* ThIr$_2$Zn$_2$ (P4/mmm): r²SCAN average Bader charge of Th 1.96 e, average Bader charge of Ir -1.28 e, average Bader charge of Zn 0.30 e
* C15H12N2O2 (P21): r2SCAN+rVV10 average Bader charge of C 0.22 e, average Bader charge of H 0.07 e, average Bader charge of O -1.19 e, average Bader charge of N -0.83 e
* Ni$_6$Zn$_5$Sn (Cmmm): r²SCAN average Bader charge of Ni -0.26 e, average Bader charge of Zn 0.24 e, average Bader charge of Sn 0.36 e
* Pt$_4$Sb (Imma): r²SCAN average Bader charge of Pt -0.27 e, average Bader charge of Sb 1.08 e
* La$_2$Fe$_{14}$B (P4$_2$/mnm): r²SCAN average Bader charge of La 1.31 e, average Bader charge of Fe -0.12 e, average Bader charge of B -0.92 e
* Ba$_3$Cr$_2$PuO$_9$ (P-3m1): r2SCAN+U average Bader charge of Ba 1.58 e, average Bader charge of Cr 1.89 e, average Bader charge of Pu 2.57 e, average Bader charge of O -1.23 e
* Ni$_2$SnP (Pnma): r²SCAN average Bader charge of Ni -0.06 e, average Bader charge of Sn 0.43 e, average Bader charge of P -0.31 e
* CaLa2MgFe (P4/mmm): r²SCAN average Bader charge of Ca 0.95 e, average Bader charge of La 0.55 e, average Bader charge of Mg 0.76 e, average Bader charge of Fe -2.62 e
* Y$_2$PdGa$_6$ (P-3m1): r²SCAN average Bader charge of Y 1.59 e, average Bader charge of Pd -0.90 e, average Bader charge of Ga -0.38 e
* MgAg$_{12}$In$_6$ (R-3): r²SCAN average Bader charge of Mg 1.55 e, average Bader charge of Ag -0.29 e, average Bader charge of In 0.31 e
* ScPt$_3$ (P6$_3$/mmc): r²SCAN average Bader charge of Sc 1.72 e, average Bader charge of Pt -0.57 e
* MgS2O6F2 (P-3): r2SCAN+rVV10 average Bader charge of Mg 1.80 e, average Bader charge of S 4.14 e, average Bader charge of O -1.44 e, average Bader charge of F -0.73 e